Calculations on an m-ZrO₂ (100) slab in vacuum (P21/c, 4 cation layers) (clean surface) with r²SCAN+rVV10 (remark: not checked against measurements; the k-mesh can miss a band edge) yield an Eea relative to the bulk conduction-band edge (mean of both sides) of 3.63 eV. Calculations on a free-standing (011) slab of polar orthorhombic (Pca21) Hf₀.₅Zr₀.₅O₂ with 8 cation layers (polar axis c, Hf and Zr in alternate planes, at -3% biaxial strain, with 1 × (OH⁻ added on the positive face and H⁺ added on the negative face) per 35 Å² cell) with r²SCAN+rVV10 (remark: not checked against measurements; sensitive to the arrangement of H; the k-mesh can miss a band edge) yield a bulk-based EA of the positively polarized surface of 2.57 eV and a bulk-based EA of the negatively polarized surface of 1.67 eV. With r²SCAN+rVV10, we obtain for a free-standing (101) slab of polar orthorhombic (Pca21) HfO₂ with 8 cation layers (polar axis along c, 3 O replaced by NH on each surface per 36 Å² cell) (remark: not checked against measurements; it may have no barrier to the lower form; sensitive to the arrangement of H; only metastable; the k-mesh can miss a band edge) a bulk-based EA of the positively polarized surface of 0.06 eV and a bulk-based EA of the negatively polarized surface of 1.91 eV.